First-principles data

* bare In0.5Ga0.5As(110), Cl atom (in Cl5Si2; bonded to Si; one of 5 alike) of reacted Si2Cl6 (split into Cl5Si2 (on As) and Cl (on Ga)), coverage 0.69 per nm²: r2SCAN on r2SCAN+rVV10 geometries (remark: the alloy is an ordered stand-in; other products may be lower) Bader charge of Cl (ground state) -0.73 e, Bader charge of Cl (with the core hole, counting its charge) 0.01 e, adsorbate's gain of Bader electrons with the core hole (which overstates the charge transfer) 0.31, range of the initial-state Cl 2p3/2 shifts over the like atoms (highest less lowest) 0.54 eV
* P21/c Hf0.5Zr0.5O2 co-doped with 12.5% Gd on the cation sublattice and 6.25% F on the anion sublattice, fully relaxed, single Hf14Zr14Gd4O60F4 SQS: HSE06 hybrid DFT (remark: not checked against measurements; 4f levels left out) calculated band gap (counting any defect levels) 5.6 eV
* bare Ge(100)-p(2×2), buckled-dimer reconstruction, reaction H2O → OH* + H* (dissociative adsorption), slab model with a 1.28 nm² lateral cell: RPBE//r2SCAN+rVV10 (remark: not checked against measurements) adsorption energy before reaction (negative if bound) -0.19 eV, reaction energy (from the separated reactants to the product) -0.44 eV, reaction energy (from the separated reactants to the product, at the best site found) -0.63 eV
* interstitial C near the interface of SiO2 on the polar faces of 4H-SiC (model 3), 1.5 Å into the 4H-SiC from interface 1, the Si face, (0001), of 4H-SiC against SiO2, bonded to 2 C + 1 Si at charge +2, bonded to 1 C + 3 Si at charge -2: r2SCAN meta-GGA (remark: one site in one model; its depth differs with its charge; the same calculation in HSE06 missed its lab check) effective correlation energy U (charge -1) 0.58 eV
* HfO2(001) (monoclinic, clean surface), F atom (bonded to 2 Hf of the surface) of reacted F2 (split into 2 × F (on Hf)), coverage 0.95 × 10¹⁴ cm⁻²: PBEsol ΔSCF on r2SCAN+rVV10 geometries (remark: its lab check passed, but had no case like this; the surface is metastable, as it has a lower form; other products may be lower) core-level F 1s binding energy (from the vacuum level of the adsorbate-free surface, calibrated to one measured line) 691.05 eV
* bare GaAs (110) slab subjected to +3.0% in-plane strain, reaction AsH3(g) → AsH2* + H* (dissociative adsorption; AsH2 goes to the Ga atom and H to the As atom) at two bonded surface atoms (bare Ga and bare As), slab model with a 1.44 nm² lateral cell: r2SCAN+rVV10 zero-point correction to the activation barrier (from the adsorbed state) -0.10 eV, zero-point correction to the transition-state energy (relative to the separated reactants) -0.04 eV, zero-point correction to the adsorption energy before reaction 0.06 eV, zero-point correction to the reaction energy (from the separated reactants to the product) 0.03 eV
* BN (space group P63/mmc), layered hexagonal structure, in tension along [10-10], other stresses relaxed: r2SCAN+rVV10 transverse strain (along [-12-10], at 1% tensile strain) -0.2 %, transverse strain (along [-12-10], at 2.5% tensile strain) -0.5 %, transverse strain (along [-12-10], at 5% tensile strain) -0.9 %, transverse strain (along [-12-10], at 7.5% tensile strain) -1.2 %, transverse strain (along [-12-10], at 10% tensile strain) -1.4 %, transverse strain (along [-12-10], at 12.5% tensile strain) -1.6 %
* SiH2Cl2 adsorbed on GaN(0001), with H on three in four of the top Ga atoms, coverage 0.95 per nm², intact: r2SCAN+rVV10 (remark: the slab has an unscreened polarization field; at best metastable, as a reacted form is lower in r2SCAN+rVV10; a bond of the surface opens) shortest bond from adsorbate Cl to surface Ga 2.63 Å, largest change in Si-Cl bond length on adsorption 0.046 Å, largest change in Si-H bond length on adsorption 0.025 Å
* one additional F atom incorporated in an amorphous Hf41Si11N48 matrix, in one cell, at the most stable site, with nearby atoms Hf 2.08, Hf 2.17, N 2.58 Å away: r2SCAN meta-GGA (remark: a learned potential made the glass) vibrational frequency of F in the fixed host (lowest of three modes) 145 cm⁻¹, vibrational frequency of F in the fixed host (middle of three modes) 308 cm⁻¹, vibrational frequency of F in the fixed host (highest of three modes) 428 cm⁻¹
* amorphous In-Ga-Zn oxide (In:Ga:Zn = 2:3:1), Ga atom (bonded to 4 O; 3.81 Å from the defect) at an O vacancy holding one H (charge -1; as H on metal; the missing O was bonded to 1 In, 2 Ga and 1 Zn; nearest metals In at 1.6 Å, Ga at 2.0 Å, Ga at 2.1 Å, Zn at 2.7 Å and Ga at 3.5 Å): HSE06 on r2SCAN geometries (remark: such values missed their lab check; a learned potential made the glass; it may ionize in a larger cell; metals trap two of the electrons, and in HSE06 such forms are almost never as stable as charge +1) quadrupole coupling C_Q of ⁷¹Ga -16.0 MHz
* amorphous In-Zn oxide (In:Zn = 2:1), In atom (bonded to 6 O; 3.95 Å from the defect) at an O vacancy holding one H (charge -1; as H on metal; the missing O was bonded to 3 In; nearest metals In at 1.7 Å, In at 1.9 Å, In at 2.2 Å, In at 3.3 Å and In at 3.7 Å): LAK on r2SCAN geometries (remark: such values missed their lab check, which had only other elements; a learned potential made the glass; it may ionize in a larger cell; metals trap two of the electrons, and in HSE06 such forms are almost never as stable as charge +1; the sign means little, as η is near 1) quadrupole coupling C_Q of ¹¹⁵In 104 MHz
* Pd (space group Fm-3m), in tension along [100], other stresses relaxed: r2SCAN meta-GGA (remark: a lower, probably false magnetic state was set aside; past the first instability in r2SCAN) volume change (at 7.5% tensile strain) 1.5 %, volume change (at 10% tensile strain) 2.4 %, volume change (at 12.5% tensile strain) 3.5 %, volume change (at 15% tensile strain) 4.7 %, volume change (at 17.5% tensile strain) 6.1 %, volume change (at 20% tensile strain) 7.5 %
* monoclinic (P21/c) HfO2 with Be on 3.12% of the cation sites and compensating vacancies on 1.56% of the O sites, clamped to the polar phase's (001) plane at -2% biaxial strain, in its own lowest orientation, one quasi-random Hf31BeO63 cell: r2SCAN meta-GGA (remark: not checked against measurements) energy relative to the polar Pca21 film -66.1 meV per formula unit
* amorphous ternary oxide containing gallium and zinc in a mole ratio of 1 to 1, Zn atom (bonded to 4 O; 3.16 Å from the defect) at interstitial H (charge -1; as a hydroxyl; nearest metals Zn at 2.5 Å, Zn at 2.6 Å, Zn at 3.0 Å, Ga at 3.0 Å and Zn at 3.2 Å): r2SCAN meta-GGA (remark: not checked against measurements; a learned potential made the glass; metals trap two of the electrons; without the cell's charged background, about 0.2 eV higher per unit of positive charge; with the core hole its sign may differ) initial-state Zn 1s binding-energy shift (relative to its element's mean in the defect-free film) -0.56 eV, initial-state Zn 1s binding-energy shift (relative to the same atom without the defect) -0.56 eV
* Si–O bond cleavage in Si(OH)3-OH via acid hydrolysis with H3O⁺ in water, extra explicit waters: 4, etchant: 1 M, mechanism: associative: ωB97M-V/SMD//B3LYP-D4 (remark: this method missed its lab check; probably too high, as the hydronium must stay beside the bond) gas-phase electronic part of the Gibbs energy barrier at 25 °C -16.1 kJ/mol, continuum solvation part of the Gibbs energy barrier at 25 °C 17.5 kJ/mol, zero-point part of the Gibbs energy barrier at 25 °C 10.1 kJ/mol, thermal enthalpy part of the Gibbs energy barrier at 25 °C -5.5 kJ/mol, entropic (-TΔS) part of the Gibbs energy barrier at 25 °C 63.0 kJ/mol
* a shorted capacitor of polar (Pca21) Hf0.5Zr0.5O2 (001) between Mo(110) electrodes, 8 cation planes thick, ordered alloy, bcc Mo strained to fit the film, abrupt single-domain model, polarization counted from cubic fluorite, with Zr in place of all the outermost cations at its top interface, at the bottom electrode: LDA on r2SCAN+rVV10 geometries (remark: the same calculation in r2SCAN+rVV10 missed its lab check; includes any change in the interface's bonding) change in the electron barrier on polarization switching (pointing away from the electrode minus toward it) 0.14 eV
* sapphire (Al2O3), Y_Al-V_Al complex, charge 0, spin 1/2, about C1 symmetry, nucleus: Y with 7 O at 2.09 to 2.83 Å, part of the defect, 7.11 Å from the atom with the most spin: HSE06 hybrid DFT (remark: a lower, rearranged state exists; the isotropic part lacks core polarization) isotropic ⁸⁹Y hyperfine coupling a -0.03 MHz, axial ⁸⁹Y hyperfine coupling b (A∥ = a + 2b) -0.02 MHz
* oxidation of the Si–Ge bond in the SiGe cluster model SiH2(GeH3)-GeH3 by HO2⁻ in water, without extra explicit H₂O, c(etchant) = 1 mol/L, stepwise oxidation route: ωB97M-V/SMD//B3LYP-D4 (remark: this method missed its lab check; with so few waters the separated reactants lie too high, so the etchant seems too reactive) Gibbs energy of the reactant complex relative to the separated reactants (25 °C) 23.2 kJ/mol, Gibbs energy of the intermediate relative to the separated reactants (adduct, 25 °C) -15.0 kJ/mol, Gibbs energy of the second transition state relative to the separated reactants (Ge-O forms, Si-Ge breaks and O-O breaks, 25 °C) 18.9 kJ/mol, Gibbs energy of the product complex relative to the separated reactants (25 °C) -427.3 kJ/mol
* wurtzite AlN (space group P63mc), Zn on Al's site next to interstitial H, net spin 0 μB at charge 0 and 1 μB at charge -1, in a metastable form at charge 0: HISS (remark: one charge is never the lowest (negative U); one vibration describes it poorly; such values missed their lab check) Huang Rhys factor (charge 0, from the geometry of charge -1) 77, effective phonon energy (charge 0, along the 0/-1 configuration coordinate) 60 meV, effective phonon energy (charge -1, along the 0/-1 configuration coordinate) 49 meV, emission width at 0 K (hole capture at charge -1) 0.49 eV
* Si3H8 adsorbed on the N(CH3)2-precovered Si-terminated Mo3Si(110) surface (3.7 N(CH3)2/nm²), slab area 1.35 × 10⁻¹⁴ cm² per cell: RPBE//rev-vdW-DF2 (remark: the same calculation in rev-vdW-DF2 missed its lab check on clean surfaces; the layer rearranges into a higher form than its reference, and a lower one may exist; an adsorbate has partly split; the search may have missed a lower arrangement of the layer) adsorption energy (negative if bound) -0.16 eV
* reaction Rh(hfac)(CO)2* → Rh(CO)2* + hfac* on Rh(111) precovered with 23.5 B per nm², 1.57 nm² cell, hfac: hexafluoroacetylacetonate: rev-vdW-DF2 (remark: this method missed its lab check on clean surfaces' barriers; the layer has a lower arrangement that the search missed; the saddle has no imaginary mode on a rigid slab; the surface itself rearranges; the search may have missed a lower arrangement of the layer; DFT didn't follow the whole path; an earlier saddle may be higher) energy of the transition state relative to the gas-phase reactant -3.06 eV, energy of the transition state less that on the clean surface, both relative to the gas -0.55 eV
* clean NiSi(010) (Pnma setting, b the shortest axis), C atom (bonded to H and 2 C, and to Si of the surface) of intact adsorbed pyrrole, coverage 0.89 × 10¹⁴ cm⁻²: RPBE ΔSCF on r2SCAN+rVV10 geometries (remark: not checked against measurements; the thin slab distorts; the surface is metastable, as it has a lower form) core-level C 1s binding-energy shift (relative to C bonded to H and 2 C in gaseous pyrrole, after adding the adsorbate-free surface's work function) -0.74 eV
* gaseous CH2tBu, name: neopentyl radical: G0W0@ωB97X-D3(BJ)//ωB97X-D3(BJ) (remark: not checked against measurements) binding energy of occupied level 1 (counted from the highest, with levels of like energy grouped) 8.4 eV, binding energy of occupied level 2 (counted from the highest, with levels of like energy grouped) 11.8 eV, binding energy of occupied level 3 (counted from the highest, with levels of like energy grouped) 12.1 eV, binding energy of occupied level 4 (counted from the highest, with levels of like energy grouped) 13.3 eV, binding energy of occupied level 5 (counted from the highest, with levels of like energy grouped) 13.8 eV, binding energy of occupied level 6 (counted from the highest, with levels of like energy grouped) 14.5 eV
* decomposition of adsorbed CCHCHCCO to adsorbed CCHCHC and adsorbed CO on the Pt(111) surface: optB88-vdW//rev-vdW-DF2 (remark: not checked against measurements) reaction energy (each species adsorbed separately) -0.56 eV
* parallel-stacked bilayer GaSe in the AbbA BccB configuration, 8 GPa out-of-plane compression, bottom-to-top site notation, anions capitalized: HSE06 on r2SCAN+rVV10 geometries (remark: not checked against measurements) valence band maximum relative to the vacuum above (at 0.14 of the way from Γ to K) -5.534 eV, share of the valence band maximum on layer 1 from the bottom 49 %, share of the valence band maximum on layer 2 from the bottom 51 %, conduction band minimum relative to the vacuum above (at M) -3.563 eV, share of the conduction band minimum on layer 1 from the bottom 52 %, share of the conduction band minimum on layer 2 from the bottom 48 %
* hydroxylated cubic bixbyite In2O3(111) (3.4 bridging OH/nm²), C atom (in C12H33HfN4; bonded to 3 H and N; C-N 1.48 Å) of reacted Hf(NEtMe)4 (turned into C12H33HfN4 (with H from the slab, on O)), coverage 0.56 × 10¹⁴ cm⁻²: HSE06 ΔSCF on r2SCAN+rVV10 geometries (remark: not checked against measurements; other products may be lower) core-level C 1s binding-energy shift (relative to C bonded to 3 H and N in gaseous Hf(NEtMe)4, a mean over 4 such atoms) -0.16 eV
* zircon-type O4SiZr, Y_Zr-H_i complex, charge -1, spin 1/2, about C1 symmetry, nucleus: H with 1 O at 0.98 Å and 1 Zr at 2.55 Å, part of the defect, 2.55 Å from the atom with the most spin: DD-PBE0 on HSE06 geometries (remark: this charge is never the stable one) isotropic ¹H hyperfine coupling a 6.82 MHz, axial ¹H hyperfine coupling b (A∥ = a + 2b) 4.68 MHz, net spin on the atom (in its Voronoi cell) 0.019 electrons
* rutile O2Ti (space group No. 136), point defect Hg_Ti, charge state -1, total spin 1/2, approximate point group Ci (-1): PBEsol on HSE06 geometries (remark: this charge is never the stable one) net spin on all the Hg atoms 0.22 electrons, net spin on all the O atoms 0.76 electrons, net spin on all the Ti atoms 0.02 electrons
* reaction 7/3 Al(C2H5)3(g) + RuCl4(g) → RuAl(s) + 4/3 AlCl3(g) + 7 C2H4(g) + 7/2 H2(g): CCSD(T) with measured sublimation enthalpies and rev-vdW-DF2's formation energy of the solid reaction enthalpy at 298 K -3.07 eV
* the reaction AlH(CH3)2* → AlH(CH3)* + CH3* on Al/Cu-terminated θ-CuAl2(101): optB88-vdW//rev-vdW-DF2 (remark: the same calculation in rev-vdW-DF2 missed its lab check; it probably has a faster way to split) activation barrier from the adsorbed reactant 0.30 eV, energy of the transition state relative to the gas-phase reactant -1.09 eV
* GaSb:Te (F-43m, [Te] = 1.1×10²¹ cm⁻³, 6.25% of the Sb sublattice), ordered neutral dopants, r2SCAN+rVV10 lattice parameters of the pristine host, spin-orbit coupling neglected: HSE06 on r2SCAN geometries (remark: not checked against measurements) dopant scattering potential for electrons (rms matrix element times cell volume, between states 1.03 Å⁻¹ apart and 0.17 eV from the band edge) 42 eV Å³
* AlRh (space group No. 221), point defect Au_Al, chemical-potential range limited by precipitation of the pure elements or by vacancies forming spontaneously, without other compounds as competing phases: optB86b-vdW on r2SCAN geometries (remark: not checked against measurements) solution energy (Rh-rich, Au from bulk Au) 0.27 eV, solution energy (Al-rich, Au from bulk Au) 2.00 eV